{"compound": "Pb4Se3Te", "space_group": "Imm2", "system": "(100) surface, 6.2 Å film", "method": "r2SCAN", "calculated band gap [eV]": 1.4}
{"compound": "rhombohedral Ce3Rh2", "space_group": "R-3, rhombohedral", "method": "HSE06", "calculated band gap [eV]": 0.0}
{"compound": "tetragonal NbPt2", "space_group": "I4/mmm, tetragonal", "system": "(110) facet, film thickness 11.9 Å", "method": "HISS", "calculated band gap [eV]": 0.0}
{"compound": "tetragonal ScNbSi", "space_group": "P4/nmm, tetragonal", "method": "BLYP", "calculated band gap [eV]": 0.0}
{"compound": "hexagonal ZrAuCu", "space_group": "P-6m2, hexagonal", "method": "PBEsol", "calculated band gap [eV]": 0.0}
{"compound": "monoclinic Cs2Li3At5", "space_group": "C2/m, monoclinic", "method": "r2SCAN", "calculated band gap [eV]": 3.5}
{"compound": "rhombohedral MgZr2N", "space_group": "R3m, rhombohedral", "system": "(11-20) facet, film thickness 8.2 Å", "method": "PBEsol", "calculated band gap [eV]": 0.0}
{"compound": "orthorhombic PdF4", "space_group": "Cmce, orthorhombic", "system": "atomically thin sheet, 1-layer", "method": "HSE06+D3(BJ)", "remark": "doubtful", "calculated band gap [eV]": 0.8}
{"compound": "V3WCr", "space_group": "C2/m", "system": "(001) surface, 11.7 Å film", "method": "N12", "calculated band gap [eV]": 0.0}
{"compound": "tetragonal Sr4CaO5", "space_group": "I4/m, tetragonal", "system": "(110) facet, film thickness 16.9 Å", "method": "HISS", "calculated band gap [eV]": 3.9}
{"compound": "trigonal Ca2SnTe3", "space_group": "P-3m1, trigonal", "method": "r²SCAN+SOC", "calculated band gap [eV]": 1.4}
{"compound": "orthorhombic RbC", "space_group": "Pnma, orthorhombic", "system": "(010) facet, film thickness 11.7 Å", "method": "HSE06", "calculated band gap [eV]": 3.1}
{"compound": "tetragonal Mg2AuGaSe4", "space_group": "I-42m, tetragonal", "system": "(100) facet, film thickness 11.9 Å", "method": "HSE06", "calculated band gap [eV]": 2.1}
{"compound": "PdCu5Zn6", "space_group": "Cmmm", "system": "(010) surface, 17.2 Å film", "method": "HSE06", "calculated band gap [eV]": 0.0}
{"compound": "AgZnGaTe3", "space_group": "Cm", "system": "(010) surface, 8.7 Å film", "method": "PBEsol", "calculated band gap [eV]": 1.3}
{"compound": "TiNbTa8Mo2", "space_group": "P-1", "method": "LDA", "calculated band gap [eV]": 0.0}